First-principles data

ωB97M-V//ωB97X-D3(BJ) run on gas-phase oxidative addition of H2O to IrCl(CO)3 to form IrH(OH)Cl(CO)3 finished: κ_Eck at 100 °C for the highest-lying TS = 5.1, κ_Eck at 200 °C for the highest-lying TS = 2.4, κ_Eck at 300 °C for the highest-lying TS = 1.8, κ_Eck at 400 °C for the highest-lying TS = 1.5
ωB97M-V//ωB97X-D3(BJ) run on gas-phase reaction Al(CH3)3 + cyclo[OSiH2OSiH2OSiH2] → Al(OSiH2OSiH2OSiH2CH3)(CH3)2, second reactant: a molecular model of a siloxane ring of three Si; surface modeled: silica finished: κ_Eck at 100 °C for the highest-lying TS = 1, κ_Eck at 200 °C for the highest-lying TS = 1, κ_Eck at 300 °C for the highest-lying TS = 1, κ_Eck at 400 °C for the highest-lying TS = 1
ωB97M-V//ωB97X-D3(BJ) run on the gas-phase ligand exchange Pt(MeCp)(CH3)3 + AlCl3 → Pt(MeCp)(CH3)2Cl + Al(CH3)Cl2 finished: κ_Eck at 100 °C for the highest-lying TS = 1, κ_Eck at 200 °C for the highest-lying TS = 1, κ_Eck at 300 °C for the highest-lying TS = 1, κ_Eck at 400 °C for the highest-lying TS = 1
ωB97M-V//ωB97X-D3(BJ) run on gas-phase reaction WCl5 + cyclo[OSiH2OSiH2OSiH2] → W(OSiH2OSiH2OSiH2Cl)Cl4, second reactant: a molecular model of a siloxane ring of three Si; surface modeled: silica finished: κ_Eck at 100 °C for the highest-lying TS = 1, κ_Eck at 200 °C for the highest-lying TS = 1, κ_Eck at 300 °C for the highest-lying TS = 1, κ_Eck at 400 °C for the highest-lying TS = 1